{"formula": "wurtzite AlN", "sg": "P63mc", "case": "Sc on Al's site next to a vacancy of N, charge +1, atom: N with 3 Al at 1.87 to 1.88 Å and 1 Sc at 2.02 Å, 2.0 Å from the defect", "xc": "PBEsol ΔSCF on r²SCAN geometries", "remark": "such values missed their lab check", "N 1s XPS chemical shift relative to the defect-free host [eV]": 0.16}
{"formula": "hydrogen-passivated Si(100)-2×1 surface with a single H on every dimer atom", "case": "N atom (in C2H6N; bonded to 2 C, and to Si of the surface) of the adsorbed product of the step Si-H* + HfCp(NMe2)3 → Si-NMe2* + HfH(C5H5)(NMe2)2, surface concentration Γ = 0.85 nm⁻²", "xc": "HSE06 ΔSCF on r²SCAN+rVV10 geometries", "remark": "not checked against measurements; the product may have lower forms", "N 1s binding-energy shift relative to gas-phase HfCp(NMe2)3 (N bonded to 2 C and Hf), averaged over 3 atoms of this kind [eV]": -0.05}
{"formula": "clean monoclinic HfO2(001) slab", "case": "N atom (in C2H6N; bonded to 2 C, and to Hf of the surface) of reacted SiH(NMe2)3 (split into C4H13N2Si (on Hf and O) and C2H6N (on Hf)), surface concentration Γ = 0.95 nm⁻²", "xc": "PBEsol ΔSCF on r²SCAN+rVV10 geometries", "remark": "not checked against measurements; the surface is metastable, as it has a lower form; other products may be lower", "N 1s core-level shift relative to N bonded to 2 C and Si in gas-phase SiH(NMe2)3 [eV]": -0.75}
{"formula": "Al2O3/GaN(0001)", "case": "N atom (bonded to 3 Ga at 1.83 to 1.85 Å; 2.2 Å from the defect's centre; 1.3 Å into the GaN from the interface at the Ga face (0001) of GaN) at a Ga vacancy (charge -3; 3.4 Å into the GaN from the interface at the Ga face (0001) of GaN) in a stack", "xc": "HSE06 ΔSCF", "remark": "atoms' shifts narrowly missed their lab check; one small model of the interface; the glass has partly ordered; includes a wider rearrangement of the stack", "defect-induced shift in the N 1s binding energy of the same atom [eV]": -2.33}
{"formula": "bare TiN(100)", "case": "N atom (bonded to 2 C and Zr, and to Ti of the surface; N-C 1.46 Å, N-Zr 2.20 Å, N-surface Ti 2.27 Å) of intact adsorbed ZrCp(NMe2)3, coverage 0.86 per nm²", "xc": "RPBE ΔSCF on r²SCAN+rVV10 geometries", "remark": "not checked against measurements", "core-level N 1s binding-energy shift (relative to N bonded to 2 C and Zr in gaseous ZrCp(NMe2)3, a mean over 3 such atoms, after adding the adsorbate-free surface's work function) [eV]": -0.87}
{"formula": "bare In0.5Ga0.5As(110)", "case": "N atom (bonded to 2 C and Si, and to In of the surface) of intact adsorbed SiMe2(NMe2)2, coverage 0.69 per nm²", "xc": "r²SCAN ΔSCF on r²SCAN+rVV10 geometries", "remark": "not checked against measurements; the alloy is an ordered stand-in", "N 1s BE shift referenced to N attached to 2 C and one Si in BDMADMS vapor [eV]": 0.35, "initial-state N 1s binding-energy shift vs. N bound to 2 C and Si in gas-phase bis(dimethylamino)dimethylsilane [eV]": 2.35, "core-hole screening component of the N 1s XPS chemical shift (relative to N with 2 C and one Si as bonded neighbors in SiMe2(NMe2)2 vapor) [eV]": -2.00}
{"formula": "wurtzite GaN", "sg": "P63mc", "case": "Cd on Ga's site next to interstitial H, charge 0, atom: N with 1 H at 1.03 Å, 3 Ga at 1.99 to 2.00 Å and 1 Cd at 2.36 Å, 1.0 Å from the defect", "xc": "HSE06 ΔSCF on r²SCAN geometries", "remark": "such values missed their lab check", "N 1s XPS chemical shift relative to the defect-free host [eV]": 0.93}
{"formula": "hydroxylated bixbyite In2O3(111), with 3.4 bridging OH per nm²", "case": "N atom (in C9H17N2Zr; bonded to 2 C and Zr) of the adsorbed product of the step O-H* + ZrCp(NMe2)3 → O-Zr(C5H5)(NMe2)2* + HNMe2, coverage 0.56 per nm²", "xc": "HSE06 ΔSCF on r²SCAN+rVV10 geometries", "remark": "not checked against measurements; the product may have lower forms", "core-electron binding-energy shift, N 1s, relative to N bonded to 2 C and Zr in ZrCp(NMe2)3 gas, averaged over 3 such sites [eV]": -0.21}
{"formula": "bare W(110)", "case": "N atom (bonded to 2 C and Si) of intact adsorbed SiH3(NiPr2), coverage 0.88 per nm²", "xc": "RPBE ΔSCF on r²SCAN+rVV10 geometries", "remark": "not checked against measurements; partly dissociated, with a bond stretched by over 18%; at best metastable, as a reacted form is lower", "ΔBE(N 1s) vs. N bonded to 2 C and Si in SiH3(NiPr2)(g) (adsorbate-free surface work function added) [eV]": -0.85}
{"formula": "GaN with Si3N4 films on its polar faces", "case": "N atom (bonded to 3 Si at 1.66 to 1.85 Å; 1.7 Å from the defect's centre; 3.6 Å into the amorphous Si3N4 from the interface at the N face (000-1) of GaN) at a Si dangling bond (backed by three N) (charge +1; 4.9 Å into the amorphous Si3N4 from the interface at the N face (000-1) of GaN) in a stack", "xc": "HSE06 ΔSCF", "remark": "atoms' shifts narrowly missed their lab check; one small model of the interface; includes this model's interface dipole", "N 1s XPS peak shift towards higher binding energy from the mean peak position inside defect-free GaN [eV]": 1.22}
{"formula": "h-BN", "case": "carbon-aluminum pair (C_B–Al_B), at the measured lattice, charge +1, atom: N with 1 C at 1.33 Å, 1 B at 1.46 Å and 1 Al at 1.80 Å, 1.3 Å from the defect", "xc": "PBEsol ΔSCF on r²SCAN geometries", "remark": "such values missed their lab check", "N 1s XPS chemical shift relative to the defect-free host [eV]": 1.32}
{"formula": "β-Si3N4 (0001) with surface densities of 6.0 nm⁻² for NH2 and 6.0 nm⁻² for NH", "case": "N atom (in C6H18N3Zr; bonded to 2 C and Zr; one of 2 alike) of the adsorbed product of the step N-Zr(NEtMe)3* + NH3 → N-Zr(NH2)(NEtMe)2* + HNEtMe (earlier: Zr(NEtMe)4 binds at N-H and loses NEtMe as HNEtMe), surface concentration Γ = 0.67 nm⁻²", "xc": "HSE06 ΔSCF on r²SCAN+rVV10 geometries", "remark": "not checked against measurements; the product may have lower forms", "N 1s BE shift (ref. N bonded to 2 C and Zr in TEMAZ gas) [eV]": -1.61}